Simulation summary

We ran LDA on r2SCAN+rVV10 geometries on a tetragonal PbTiO3(001) thin film (space group P4mm) with platinum (001) top and bottom electrodes shorted together (17 cation planes thick, ending in PbO, fcc Pt strained to fit the film, abrupt single-domain model, with Sr in place of all the outermost cations at its top interface, polarized toward the top interface) (remark: not checked against measurements; carriers spilled into the film in r2SCAN+rVV10, so barriers and fields reflect a pinned band edge, not the interface) and found that its shift of the top interface's electron barrier from the stoichiometric interface's is -0.97 eV. We ran PBEsol on r2SCAN+rVV10 geometries on a short-circuited SrRuO3/PbTiO3/SrRuO3 (001) capacitor with a tetragonal P4mm film and SrO-terminated electrodes (17 cation planes thick, ending in TiO2, cubic perovskite SrRuO3 strained to fit the film, abrupt single-domain model, with Sn in place of all the outermost cations at its top interface, polarized away from the top interface) (remark: not checked against measurements; sensitive to spin; carriers spilled into the film in r2SCAN+rVV10, so barriers and fields reflect a pinned band edge, not the interface; sensitive to spin in the reference capacitor; carriers spilled into the film in r2SCAN+rVV10, so barriers and fields reflect a pinned band edge, not the interface in the reference capacitor) and found that its shift of the top interface's electron barrier from the stoichiometric interface's is -0.15 eV. When a short-circuited CoSi2(001)/Hf0.5Zr0.5O2(001)/CoSi2(001) capacitor with a ferroelectric Pca2_1 film and Si-terminated electrodes (8 cation planes thick, ordered alloy, fluorite-type CoSi2 strained to fit the film, abrupt single-domain model, polarization counted from cubic fluorite, with 1 O removed for each outermost cation at its top interface, polarized away from the top interface) is calculated with LDA on r2SCAN+rVV10 geometries (remark: not checked against measurements; the electrode is strained by up to 5.1%), the shift of the top interface's electron barrier from the stoichiometric interface's is -0.02 eV. When a shorted capacitor of wurtzite Al0.67Sc0.33N (0001) between Ti-ended TiN(111) electrodes (8 cation planes thick, ordered alloy with zigzag chains of the rarer cation, rock-salt TiN strained to fit the film, abrupt single-domain model, with 2/3 N added for each outermost cation at its top interface, polarized away from the top interface) is calculated with TASK on r2SCAN+rVV10 geometries (remark: not checked against measurements; the electrode is strained by up to 5.6%; an electrode reconstructed), the shift of the top interface's electron barrier from the stoichiometric interface's is 1.24 eV. We ran RPBE on r2SCAN+rVV10 geometries on an orthorhombic (Pca2_1) Hf0.5Zr0.5O2(001) ferroelectric capacitor with Mo(110) electrodes at zero bias (8 cation planes thick, ordered alloy, bcc Mo strained to fit the film, abrupt single-domain model, polarization counted from cubic fluorite, with 1/2 O removed and 1/2 F added for each outermost cation at its top interface, polarized toward the top interface) (remark: not checked against measurements) and found that its shift of the top interface's electron barrier from the stoichiometric interface's is 0.09 eV. When a shorted capacitor of wurtzite Al0.67Sc0.33N (0001) between Pt(111) electrodes (8 cation planes thick, ordered alloy with zigzag chains of the rarer cation, fcc Pt strained to fit the film, single domain, with 1 N added for each outermost cation at its top interface, polarized toward the top interface) is calculated with r2SCAN+rVV10 (remark: not checked against measurements), the shift of the top interface's electron barrier from the stoichiometric interface's is -0.47 eV. We ran PBEsol on r2SCAN+rVV10 geometries on (001)-oriented polar orthorhombic Hf0.5Zr0.5O2 (space group Pca2_1) between short-circuited titanium-terminated TiN(111) electrodes (8 cation planes thick, ordered alloy, rock-salt TiN strained to fit the film, abrupt single-domain model, polarization counted from cubic fluorite, with 1 O removed for each outermost cation at its top interface, polarized away from the top interface) (remark: not checked against measurements; the film became distorted at an interface; the reference film became distorted at an interface) and found that its shift of the top interface's electron barrier from the stoichiometric interface's is 0.20 eV. We ran PBEsol on r2SCAN+rVV10 geometries on a shorted capacitor of polar (Pca21) Hf0.5Zr0.5O2 (001) between W(110) electrodes (8 cation planes thick, ordered alloy, bcc W strained to fit the film, abrupt single-domain model, polarization counted from cubic fluorite, with 1/6 O removed for each outermost cation at its top interface, polarized toward the top interface) (remark: not checked against measurements) and found that its shift of the top interface's electron barrier from the stoichiometric interface's is -0.14 eV. When a wurtzite-phase Al0.67Sc0.33N(0001) layer between two aluminum (111) contacts held at the same potential (8 cation planes thick, ordered alloy with zigzag chains of the rarer cation, fcc Al strained to fit the film, abrupt single-domain model, with 1/3 H added for each outermost cation at its top interface, polarized toward the top interface) is calculated with RPBE on r2SCAN+rVV10 geometries (remark: not checked against measurements; an electrode reconstructed; an electrode reconstructed in the reference capacitor), the shift of the top interface's electron barrier from the stoichiometric interface's is -0.21 eV. We ran TASK on r2SCAN+rVV10 geometries on an orthorhombic (Pca2_1) Hf0.5Zr0.5O2(111) ferroelectric capacitor with Ru(0001) electrodes at zero bias (hcp ruthenium strained onto a cation-ordered film of 6 cation planes, sharp-interface monodomain model, P relative to the cubic CaF₂-type structure, 1/4 oxygen atom inserted per terminal cation at the upper interface, polarized from bottom to top) (remark: not checked against measurements) and found that its shift of the top interface's electron barrier from the stoichiometric interface's is -0.07 eV. When a short-circuited SrRuO3/BaTiO3/SrRuO3 (001) capacitor with a tetragonal P4mm film and RuO2-terminated electrodes (17 cation planes thick, ending in BaO, cubic perovskite SrRuO3 strained to fit the film, abrupt single-domain model, with Ca in place of all the outermost cations at its top interface, polarized away from the top interface) is calculated with r2SCAN+rVV10 (remark: not checked against measurements; sensitive to spin; a band edge is near the Fermi level in r2SCAN+rVV10, so carriers may spill into the film; sensitive to spin in the reference capacitor), the shift of the top interface's electron barrier from the stoichiometric interface's is -0.01 eV. We ran PBEsol on r2SCAN+rVV10 geometries on a shorted capacitor of wurtzite Al0.67Sc0.33N (0001) between Mo(110) electrodes (8 cation planes thick, ordered alloy with zigzag chains of the rarer cation, bcc Mo strained to fit the film, abrupt single-domain model, with 1 N added for each outermost cation at its top interface, polarized away from the top interface) (remark: not checked against measurements; an electrode reconstructed) and found that its shift of the top interface's electron barrier from the stoichiometric interface's is 0.97 eV.